Within WC, the (110) surface of CsKSnCl6 (F-43m) (7.4 Å film) is found to have an ionization potential of 7.2 eV.

Within DFT (r2SCAN), the (100) surface of Zn6SeTe5 (C2) (6.4 Å film) is found to have an ionization potential of 5.5 eV.

Within PET-MAD-S 1.6 (machine-learned potential), W2InLiO6 (Fm-3m, No. 225) is found to have an average volume per atom of 12 Å³/atom.

Within DFT-PBE, Te replacing Sb (TeSb) in AlInPSb (R3m, No. 160) (1 in 7) is found to have a lattice parameter a of 4.280 Å, a c lattice constant of 21.35 Å, a mean distance between the dopant and its 4 nearest neighbours of 2.833 Å and a change in cell volume per atom of 0.704 %.

Within DFT-PBE, a neutral Co monovacancy (VCo) in Co2CaAs2 (I4/mmm, No. 139) (25-atom cell) is found to have a DOS near E_F (about ±0.4 eV) of 0.682 states/eV per atom, a spin polarization ratio near the Fermi energy of 5.23 %, a net spin magnetisation per cell of 5.216 μ_B and a maximum site-projected spin moment of 0.701 μ_B.

Within DFT (r2SCAN), Si substituting for Sb (site 2 of 2) in Ga3As2Sb (P3m1) (1 in 6) is found to have a lattice parameter a of 4.083 Å, a c lattice constant of 20.20 Å, a mean distance between the dopant and its 4 nearest neighbours of 2.380 Å and a change in cell volume per atom of -1.876 %.

the Al2GaPAs2(11-20) surface (P3m1, No. 156) (4.0 Å film) was studied in PBE+D3(BJ) (remark: doubtful: it includes the strain energy of another functional's geometry), where its surface energy σ equals 0.8 J m⁻².

Within rSCAN, TiSiCO6 (P2, No. 3) (remark: doubtful: it includes the strain energy of another functional's geometry) is found to have an energy relative to the composition-weighted average of TiSi2O6 and TiC2O6 in their C222 forms of -1.551 meV/atom.